orthorhombic Co2Li4Na2O5 (Pmn21)
functional: r2SCAN+U
formation energy per atom: -1.60 eV atom⁻¹

monoclinic SnBiF5 (P21)
functional: r2SCAN+rVV10
formation energy per atom: -2.50 eV atom⁻¹

tetragonal Sc5C2 (I41/a)
functional: r2SCAN
formation energy per atom: -0.48 eV atom⁻¹

trigonal CuLaSrN2 (P-3m1)
functional: r2SCAN
formation energy per atom: -0.84 eV atom⁻¹

TlSbTe2 (R-3m)
functional: r2SCAN+rVV10
formation energy per atom: -0.20 eV atom⁻¹

alpha-N (Pa-3), no spin
functional: r2SCAN
formation energy per atom: -0.02 eV atom⁻¹

PtOF2 (P21/c)
functional: r2SCAN+rVV10
formation energy per atom: -1.14 eV atom⁻¹

trigonal AuPd2Ni2 (P-3)
functional: r2SCAN
formation energy per atom: 0.01 eV atom⁻¹

orthorhombic FeAgRbF6 (Imm2)
functional: r2SCAN+U
formation energy per atom: -2.31 eV atom⁻¹

tetragonal Fe4BaAs4 (P4/mmm)
functional: PBEsol
formation energy per atom: -0.31 eV atom⁻¹

cubic Cd3HgTe4 (P-43m)
functional: r2SCAN+rVV10
formation energy per atom: -0.43 eV atom⁻¹

K2CoO3 (Cmcm)
functional: r2SCAN+U
formation energy per atom: -1.40 eV atom⁻¹

orthorhombic GaSi3 (Cmce)
functional: r2SCAN
formation energy per atom: 0.03 eV atom⁻¹

rhombohedral TlTe2 (R-3m)
functional: r2SCAN
formation energy per atom: -0.12 eV atom⁻¹

triclinic Mo3O5 (P-1)
functional: r2SCAN+U
formation energy per atom: -1.60 eV atom⁻¹

cubic InCo4Zr (F-43m)
functional: r2SCAN
formation energy per atom: -0.17 eV atom⁻¹